First-principles data

compound & symmetry & case & method & result \\
\hline
Hf$_5$Ru$_3$ & #123 & Pd atom occupying a Ru lattice site (site 1 of 2), 1/12 substitution & GGA-PBEsol & substitution energy -0.02 eV \\
PdAgSn$_4$ & #123 & - & PET-MAD-S 1.6 (machine-learned potential) & lowest optical phonon at the zone centre (negative if imaginary) 56.28 cm⁻¹ \\